Computed values

| compound | space group | case | method | remark | result |
|---|---|---|---|---|---|
| Y3Ni8Ag | Cm | neutral Y-on-Ni antisite (site 2 of 4), 36-atom cell, from the pure elements | r2SCAN+rVV10 | - | energy of formation 2.7 eV |
| tetragonal InGa$_{2}$Sn | P4/nmm | - | DFT-r2SCAN | doubtful: it includes the strain energy of another functional's geometry | enthalpy of formation 0.2 eV per atom |
| monoclinic LaGa$_{3}$Al$_{4}$O$_{12}$ | Cm | - | DFT-PBEsol | - | hole effective mass (harmonic mean over directions) 2.836 m_0; Γ-point frequency of the computational cell's topmost phonon branch 842.8 cm-1 |
| Co4GaSe8 | I-4m2 | - | DFT-PBEsol | - | density of states within about 0.4 eV of the Fermi energy 0.591 states/eV per atom |